Computed values

YAg$_{2}$GaS$_{4}$ [I-4], lattice fixed to that of ScAg$_{2}$GaS$_{4}$ / HSE12s / calculated electronic band gap: 2.93 eV
BeCd$_{2}$O$_{3}$ [Imm2], (001) plane strained biaxially by -0.8% / DD-RSH-CAM / calculated electronic band gap: 2.92 eV
ZrReS4 [Cm] / HISS / calculated electronic band gap: 0.00 eV
ordered GaAs$_{0.5}$P$_{0.25}$Sb$_{0.25}$ [I-4] / hybrid DFT (HSE06) / calculated electronic band gap: 1.18 eV
ordered Sc$_{0.5}$Ga$_{0.5}$N [C2/m], lattice fixed to that of ScInN$_{2}$ / DD-r²SCANH / calculated electronic band gap: 1.81 eV
As2Se3 [R-3m], +2.4% biaxial strain in the (0001) plane / N12-SX / calculated electronic band gap: 0.65 eV [lab value: unstrained As2Se3 (amorphous): optical gap 1.76 eV (298 K, Tauc gap)]
Zr$_{3}$SeS$_{5}$ [R3], (0001) plane strained biaxially by -1% / r²SCAN+D3(BJ) / calculated electronic band gap: 1.03 eV
InGaNAs [R3m] / hybrid DFT (HSE06) / calculated electronic band gap: 0.00 eV